Computed values

compound & case & theory & remark & Al 2p binding energy relative to the Fermi level, calibrated to one measured line [eV] \\
\hline
(010)-oriented monoclinic HfO$_{2}$ between two (001)-oriented TiN electrodes with O added at an areal density of 3.7 nm⁻² & added Al atom (bonded to 5 O at 1.80 to 1.98 Å; 3.3 Å into the monoclinic HfO2(010) from the electrode's outer plane) at Al on Hf's site (3.3 Å into the monoclinic HfO2(010) from the electrode's outer plane) in a stack & LAK ΔSCF on r2SCAN geometries & atoms' shifts narrowly missed their lab check; one small model of the interface; the oxide's binding energies are probably too high & 74.92 \\